First-principles data

1. monoclinic HfO2, complex formed by a Ti-for-Hf substitution and a Zr-for-Hf substitution, charge -1, spin 1/2, about C1 symmetry, nucleus: O with 2 Hf at 2.03 to 2.04 Å and 1 Ti at 2.06 Å, 2.06 Å from the atom with the most spin: DD-PBE0 on HSE06 geometries isotropic ¹⁷O hyperfine coupling a 2.73 MHz, axial ¹⁷O hyperfine coupling b (A∥ = a + 2b) -1.02 MHz, quadrupole coupling eQVzz/h of ¹⁷O 0.61 MHz, net spin on the atom (in its Voronoi cell) -0.001 electrons
2. α-Al2O3 (R-3c), interstitial Ni, charge -1, spin 1/2, about C1 symmetry, nucleus: O with 4 Al at 1.81 to 2.01 Å and 1 Ni at 2.22 Å, 2.22 Å from the atom with the most spin: r2SCAN on HSE06 geometries (remark: this charge is never the stable one; in a test radical the isotropic part was over 25% off the all-electron value) isotropic ¹⁷O hyperfine coupling a -194 MHz, axial ¹⁷O hyperfine coupling b (A∥ = a + 2b) -10.5 MHz
3. monoclinic ZrO2 (P21/c), Al on Zr's site next to interstitial H, charge +1, spin 1/2, about C1 symmetry, nucleus: O with 1 Al at 1.96 Å and 3 Zr at 2.14 to 2.34 Å, 2.7 Å from the atom with the most spin: r2SCAN on HSE06 geometries (remark: a lower, rearranged state exists; in a test radical the isotropic part was over 25% off the all-electron value) isotropic ¹⁷O hyperfine coupling a -5.11 MHz, axial ¹⁷O hyperfine coupling b (A∥ = a + 2b) -5.80 MHz